Computed values

We ran DFT (r2SCAN) on hydrogen fluoride (HF) (Cmc2₁, no. 36) and found that its mass density is 1.90 g cm⁻³, its E_hull (compound itself excluded from the hull) is -557 meV per atom and its cohesive energy of the solid is 3.25 eV atom⁻¹. Experiment gives it a density of 1.653 g/cm³ (solid, 189.6 K, solid at melting point).
When Sn₄Bi₃ (R-3m, no. 166) is calculated with r²SCAN+rVV10, the V/N is 30.7 Å3/atom.